{"formula": "Ca2LaGeS4Cl3", "sg": "Cmc21", "case": "(010) surface", "xc": "r2SCAN", "surface energy [J/m2]": 0.30}
{"formula": "TiNb10VB24", "sg": "P-3m1", "case": "(0001) surface", "xc": "r2SCAN", "surface energy [J/m2]": 3.00}
{"formula": "(01-13)-oriented BeHfN2 surface", "sg": "P3m1, No. 156", "xc": "r2SCAN", "remark": "may be polar", "surface energy [J/m2]": 1.79}
{"formula": "(110)-oriented Ti2WNi surface", "sg": "Fm-3m, No. 225", "case": "non-spin-polarized", "xc": "PBEsol", "surface energy [J/m2]": 2.57}
{"formula": "(001)-oriented ScCoGa5 surface", "sg": "P4/mmm, No. 123", "case": "non-spin-polarized", "xc": "r2SCAN", "surface energy [J/m2]": 1.24}
{"formula": "(010)-oriented TlRh2O4 surface", "sg": "Pmmn, No. 59", "xc": "r2SCAN", "surface energy [J/m2]": 0.19}
{"formula": "(010)-oriented GaAlO3 surface", "sg": "Pna21, No. 33", "xc": "r2SCAN", "surface energy [J/m2]": 1.75}
{"formula": "SrLaCdNbO6", "sg": "P21", "case": "(011) surface", "xc": "r2SCAN", "surface energy [J/m2]": 1.18}